Calculations on W5Si3 (space group I4/mcm) with LDA yield a D_calc of 14.94 g/cm³, a decomposition energy ΔEd (compound minus competing phases) of 26 meV per atom and a density of states at the Fermi level of 0.50 per eV per atom. As measured, it has a density of 14.4 g/cm³ (298 K).
Calculations on PrMg3Ni (space group Cmmm) with r2SCAN yield a D_calc of 4.04 g/cm³, a decomposition energy ΔEd (compound minus competing phases) of 21 meV per atom and a density of states at the Fermi level of 0.68 per eV per atom.
Calculations on LaAl12O19 (space group P63mc) with r2SCAN yield a D_calc of 4.26 g/cm³, a decomposition energy ΔEd (compound minus competing phases) of 68 meV per atom, an atomisation energy per atom of 6.41 eV atom⁻¹ and a density of states at the Fermi level of 0.11 per eV per atom.
Calculations on Fe3Co2 (space group R-3m) with r2SCAN yield a D_calc of 8.29 g/cm³, a decomposition energy ΔEd (compound minus competing phases) of 34 meV per atom, an atomisation energy per atom of 4.84 eV atom⁻¹ and a density of states at the Fermi level of 0.42 per eV per atom.
Calculations on monoclinic RbTaO3 (space group C2/m) with r2SCAN+rVV10 yield a D_calc of 6.34 g/cm³, a decomposition energy ΔEd (compound minus competing phases) of 9 meV per atom and an atomisation energy per atom of 6.40 eV atom⁻¹.
Calculations on Ag2CdSiTe3Se (space group Cm) with r2SCAN yield a D_calc of 5.66 g/cm³, a decomposition energy ΔEd (compound minus competing phases) of 36 meV per atom and an atomisation energy per atom of 2.87 eV atom⁻¹.
With r2SCAN, we obtain for MgScAlO4 (space group P2_1/m) a D_calc of 3.52 g/cm³, a decomposition energy ΔEd (compound minus competing phases) of 31 meV per atom and an atomisation energy per atom of 6.35 eV atom⁻¹.
With r2SCAN, we obtain for LaZnGa3 (space group I-4m2) a D_calc of 6.93 g/cm³, an atomisation energy per atom of 3.37 eV atom⁻¹ and a density of states at the Fermi level of 0.21 per eV per atom.
Calculations on GeSeS (space group I2_12_12_1) with r2SCAN yield a D_calc of 3.87 g/cm³, a decomposition energy ΔEd (compound minus competing phases) of 10 meV per atom and an atomisation energy per atom of 3.47 eV atom⁻¹. As measured, GeSeS (α) has a density of 4 g/cm³.
With r2SCAN+rVV10, we obtain for ReCd11As24 (space group C222) a D_calc of 6.04 g/cm³ and an atomisation energy per atom of 2.69 eV atom⁻¹.
With r2SCAN, we obtain for monoclinic AlNbO4 a D_calc of 4.31 g/cm³, a decomposition energy ΔEd (compound minus competing phases) of 51 meV per atom and an atomisation energy per atom of 6.60 eV atom⁻¹.
With r2SCAN, we obtain for U3Ge (space group Pm-3m) a D_calc of 16.56 g/cm³, a decomposition energy ΔEd (compound minus competing phases) of 62 meV per atom, an atomisation energy per atom of 5.24 eV atom⁻¹ and a density of states at the Fermi level of 1.58 per eV per atom.
Calculations on RuNbO4 (space group Cmmm) with r2SCAN+rVV10 yield a D_calc of 6.40 g/cm³, a decomposition energy ΔEd (compound minus competing phases) of 99 meV per atom, an atomisation energy per atom of 6.22 eV atom⁻¹ and a density of states at the Fermi level of 0.27 per eV per atom.
Calculations on Ti2MoGe6 (space group C222) with r2SCAN yield a D_calc of 7.48 g/cm³, a decomposition energy ΔEd (compound minus competing phases) of 46 meV per atom, an atomisation energy per atom of 4.55 eV atom⁻¹ and a density of states at the Fermi level of 0.28 per eV per atom.
With r2SCAN+rVV10, we obtain for LaSbO4 (space group P2_1/c) a D_calc of 6.49 g/cm³, a decomposition energy ΔEd (compound minus competing phases) of 123 meV per atom and an atomisation energy per atom of 5.58 eV atom⁻¹.
Calculations on Rh36IrSn23 (space group R3) with r2SCAN yield a D_calc of 10.34 g/cm³, a decomposition energy ΔEd (compound minus competing phases) of 107 meV per atom, an atomisation energy per atom of 4.93 eV atom⁻¹ and a density of states at the Fermi level of 0.43 per eV per atom.
With r2SCAN, we obtain for TiVI6 (space group R3) a D_calc of 4.77 g/cm³, a decomposition energy ΔEd (compound minus competing phases) of 14 meV per atom and an atomisation energy per atom of 2.98 eV atom⁻¹.
Calculations on Fe4Co (space group I4/mmm) with r2SCAN yield a D_calc of 8.17 g/cm³, a decomposition energy ΔEd (compound minus competing phases) of -6 meV per atom, an atomisation energy per atom of 4.78 eV atom⁻¹ and a density of states at the Fermi level of 0.41 per eV per atom.
With PBEsol, we obtain for Lu2Ni2Ga (space group Immm) a D_calc of 10.56 g/cm³ and a density of states at the Fermi level of 0.55 per eV per atom.
With r2SCAN, we obtain for Fe3Ni (space group P4/mmm) a D_calc of 8.11 g/cm³, a decomposition energy ΔEd (compound minus competing phases) of 25 meV per atom, an atomisation energy per atom of 4.70 eV atom⁻¹ and a density of states at the Fermi level of 0.56 per eV per atom.
With r2SCAN+rVV10, we obtain for Nd3S2I5 (space group Pnma) a D_calc of 5.79 g/cm³ and a decomposition energy ΔEd (compound minus competing phases) of 32 meV per atom.
Calculations on La4Sc4BO11 (space group C2/m) with r2SCAN yield a D_calc of 5.46 g/cm³ and an atomisation energy per atom of 6.72 eV atom⁻¹.
With rev-vdW-DF2, we obtain for SrAcRh (space group R-3m) a D_calc of 6.47 g/cm³, a decomposition energy ΔEd (compound minus competing phases) of 54 meV per atom and a density of states at the Fermi level of 0.23 per eV per atom.
With r2SCAN+rVV10, we obtain for In4As3Te (space group I-42m) a D_calc of 5.43 g/cm³, a decomposition energy ΔEd (compound minus competing phases) of 109 meV per atom, an atomisation energy per atom of 3.06 eV atom⁻¹ and a density of states at the Fermi level of 0.30 per eV per atom.